Within DFT-HSE06, the Sc_{Hf}–Mg_{Hf} complex in m-hafnia (remark: the host may rearrange around Mg_Hf–Sc_Hf(+2); shallow levels aren't counted) is found to have a highest stable charge state of 2 e.
The Fᵢ–Fᵢ complex in hexagonal gallium(III) nitride was studied in DFT-HSE06 (remark: the host may rearrange around F_i–F_i(+2); a lower state of F_i–F_i(+2) may be missing; shallow levels aren't counted), where its highest stable charge state equals 2 e.
The Ti_{Si}–P_{C} complex in 4H-silicon carbide was studied in DFT-HSE06 (remark: shallow levels aren't counted), where its highest stable charge state equals 1 e and its lowest stable net charge equals 0 e.
N on O's site next to N on O's site in alpha-Al2O3 (R-3c) was studied in DFT-HSE06 (remark: N_O–N_O(+4) may not be converged; the host may rearrange around N_O–N_O(+4); shallow levels aren't counted), where its highest stable charge state equals 4 e.